First-principles data

Formula  Space group  Functional  Result  lab value
YPd2Al2  I4/mmm  r2SCAN  ε_1 at 633 nm -13; Im(ε) at 633 nm 7.4  -
YPdIn6  P4/mmm  r2SCAN  number of 4d electrons per yttrium atom in filled states 1.9; mean energy of the filled yttrium 4d states measured from the Fermi level -2.12 eV; number of 4d electrons per palladium atom in filled states 9.3; mean energy of the filled palladium 4d states measured from the Fermi level -3.83 eV; number of 5s electrons per indium atom in filled states 1.0; mean energy of the filled indium 5s states measured from the Fermi level -6.26 eV  -
SrV2O2F8  C2/m  HSE06  theoretical minimum direct energy gap 5.27 eV; theoretical fundamental gap including spin–orbit effects 5.27 eV  -
FrEuMo2O8  P-3m1  HSE06  maximum absolute site-projected moment within Eu spheres 5.88 Bohr magnetons  -
C12H18Mn3N4O18  P-1, #2  r2SCAN+U+rVV10  stiffness coefficient c45 10.7 GPa; stiffness coefficient c46 -10.3 GPa; stiffness coefficient c56 -3.4 GPa  -
Mn24Fe5  Fmm2, #42  r2SCAN  number of 3d electrons per manganese atom in filled states 5.7; mean energy of the filled manganese 3d states measured from the Fermi level -3.00 eV; number of 3d electrons per iron atom in filled states 6.7; mean energy of the filled iron 3d states measured from the Fermi level -2.56 eV  -
Sr2PtGa2  C2/m  r2SCAN  K_0 47 GPa  -
MnGeO4  Cmmm, #65  r2SCAN+U  maximum spin moment within an atomic sphere 2.57 Bohr magnetons  -
Ti2IrGa3  P63/mmc  r2SCAN  ω_p 2.34 eV; rms electron group velocity at E_F 2.66 ×10⁵ m/s; figure of merit ρ_0λ 25.6 ×10⁻¹⁶ Ω m²; smallest principal plasma frequency 2.00 eV; maximum plasma energy ħω_p 2.91 eV; ρλ along the most favorable axis 19.6 ×10⁻¹⁶ Ω m²  -
CrO3  Amm2  r2SCAN+rVV10 shifted to the HSE06 gap  long-wavelength index of refraction 2.14; electronic dielectric constant 4.56; refractive index at 589 nm 2.24; birefringence in the long-wavelength limit 0.322; birefringence Δn at 589 nm 0.396; Abbe no. 14  CrO3 (Ama2): refractive index 1.874 (film, at 564 nm)
ordered Mg0.25Cd0.5Zn0.25O  Imma, #74  r2SCAN shifted to the HSE06 gap  theoretical onset–gap separation (E_onset − E_gap) 1.30 eV; optical absorption edge at 10 μm⁻¹ (direct transitions only) 3.70 eV; direct absorption coefficient at 589 nm 0.016 per μm; ideal solar cell efficiency for a 0.5 μm thick absorber with direct absorption only 3.0 %  -
Mg3MnN3  P63/mmc, #194  r2SCAN  ⟨μ_spin(Mn)⟩ including induced moments 1.93 Bohr magnetons  -
CaCrRuP2  I-4m2, #119  r2SCAN  450 nm reflectance 41 %; 550 nm reflectance 42 %; 633 nm reflectance 47 %; 650 nm reflectance 47 %  -
Cs3KMg2F9  P-3m1, #164  HSE06  theoretical E_g (one spin channel) 9.39 eV  -
CaAgIn2  Cmcm, #63  r2SCAN  bare conduction-electron plasma energy E_p 4.40 eV; minimum Drude plasma frequency over polarization directions 3.75 eV; position of the lowest plasmon resonance 11.28 eV; −ε_1/ε_2 at 633 nm 0.06; solar absorptance of an opaque sample 37 %; visible light transmittance of a 10 nm film 20 %  -
RbLiBaF4  Cmcm  r2SCAN  shortest Li–F bond length 1.96 Å; shortest Ba–F bond length 2.65 Å; shortest Rb–F bond length 2.78 Å  -
MgPd4Pt4  I4/mmm  r2SCAN  K_0 202 GPa  -
La3NiSi3  Imm2, #44  r2SCAN  maximum ρλ over the transport axes 90.8 ×10⁻¹⁶ Ω m²; spin polarization of the current 31 %  -
LaZn2Ga4  Cmmm  r2SCAN  mean Bader charge on lanthanum atoms 1.48 e; mean Bader charge on zinc atoms -0.27 e; mean Bader charge on gallium atoms -0.23 e  -
Ba2RuO5  P4/mmm  r2SCAN  shortest Ru–O bond length 1.89 Å; shortest Ba–O bond length 2.84 Å  -
C14H21NO2S  P1, #1  r2SCAN+rVV10  number of 2p electrons per carbon atom in filled states 3.0; barycentre of the filled part of the C 2p band referenced to the valence band edge E_v -4.11 eV; number of 1s electrons per hydrogen atom in filled states 0.7; barycentre of the filled part of the H 1s band referenced to the valence band edge E_v -4.87 eV; number of 2p electrons per oxygen atom in filled states 4.8; barycentre of the filled part of the O 2p band referenced to the valence band edge E_v -3.15 eV  -
Ca2IrCu2  C2/c, #15  r2SCAN  450 nm reflectance 51 %; 550 nm reflectance 54 %; 633 nm reflectance 52 %; 650 nm reflectance 52 %  -
YUS4  C2/m, #12  r2SCAN+rVV10  average QTAIM atomic volume of Y 14.6 Å^3; average QTAIM atomic volume of U 18.4 Å^3; average QTAIM atomic volume of S 31.2 Å^3  -
Y3Os4Ge13  Pm-3n, #223  r2SCAN  electronic density of states at the Fermi level N(E_F) 0.32 per eV per atom  -
BaGdB12  P4/mmm, #123  r2SCAN  PDOS(E_F) of barium 5d orbitals per eV per atom of Ba 0.11; PDOS(E_F) of gadolinium 5d orbitals per eV per atom of Gd 0.35; PDOS(E_F) of gadolinium 4f orbitals per eV per atom of Gd 0.18; PDOS(E_F) of boron 2p orbitals per eV per atom of B 0.042  -
Y2TaRh4Ge3  P-4m2  r2SCAN  PDOS(E_F) of yttrium 4d orbitals per eV per atom of Y 0.58; PDOS(E_F) of tantalum 5d orbitals per eV per atom of Ta 1.05; PDOS(E_F) of rhodium 4d orbitals per eV per atom of Rh 0.34; PDOS(E_F) of germanium 4s orbitals per eV per atom of Ge 0.043; PDOS(E_F) of germanium 4p orbitals per eV per atom of Ge 0.31  -
C14H12CoF2O6  P21/c, #14  HSE06  theoretical minimum direct energy gap 4.25 eV  -
BaTiTe3  C2221, #20  r2SCAN+rVV10  zz component of the Ba electric-field-gradient tensor in its principal axis system 2.64 ×10²¹ V/m²; asymmetry parameter of the electric field gradient at Ba 0.41; absolute value of eQV_zz/h at the barium nucleus 15.1 MHz; highest Ba NQR frequency 7.74 MHz; zz component of the Ti electric-field-gradient tensor in its principal axis system -2.71 ×10²¹ V/m²; asymmetry parameter of the electric field gradient at Ti 0.09  -
KPt(PO4)2  P-3  HSE06  theoretical minimum direct energy gap 0.32 eV  -
Sc12Co5Zn  Immm, #71  r2SCAN  nearest-neighbour Co–Co distance 2.18 Å; shortest Sc–Co bond length 2.51 Å; shortest Sc–Zn bond length 2.95 Å  -
YZr3  Pmmn  r2SCAN  K_0 77 GPa  -
Ac2MnScO6  P4/mmm, #123  r2SCAN+U  saturation magnetization 0.35 T; spin polarization of the density of states at the Fermi level 100 %  -